Cs4CuKO2Se (space group P4/mmm, No. 123)
functional: vdW-DF3-opt1
cell volume per atom: 32.8 A^3/atom